- TiTaC, (11-20) film, about 9 Å thick, with Nb for the outermost Ta: DFT (r2SCAN) calculated band-gap energy 0.00 eV
- Li9Bi2Sb in Immm, (001) surface plane, film 7.0 angstroms in thickness: HSE06@PBE calculated band-gap energy 1.03 eV